Within scalar-relativistic r²SCAN, a neutral N atom interacting with a neutral Ar atom in vacuum (lowest electronic state found, spin-unrestricted) is found to have a net number of unpaired spins at a separation of 1.4 Å of 1, a net number of unpaired spins at a separation of 1.5 Å of 1, a net number of unpaired spins at a separation of 1.6 Å of 1, a net number of unpaired spins at a separation of 1.8 Å of 1, a net number of unpaired spins at a separation of 2 Å of 3 and a net number of unpaired spins at a separation of 2.2 Å of 3.